{"formula": "LaCoAs2", "sg": "Cmmm", "xc": "DFT-r2SCAN", "average La Bader charge [e]": 1.58, "average Co Bader charge [e]": 0.03, "average As Bader charge [e]": -0.81}
{"formula": "Sn2SiS4", "sg": "No. 14", "xc": "r2SCAN+rVV10", "average Sn Bader charge [e]": 1.10, "average Si Bader charge [e]": 2.69, "average S Bader charge [e]": -1.22}
{"formula": "Rb2Ni2PuS4", "sg": "No. 12", "xc": "DFT-r2SCAN", "average Rb Bader charge [e]": 0.80, "average Ni Bader charge [e]": 0.54, "average Pu Bader charge [e]": 1.80, "average S Bader charge [e]": -1.12}
{"formula": "VCrMnGa", "sg": "No. 216", "xc": "DFT-r2SCAN", "average V Bader charge [e]": 0.60, "average Cr Bader charge [e]": 0.17, "average Mn Bader charge [e]": -0.24, "average Ga Bader charge [e]": -0.53}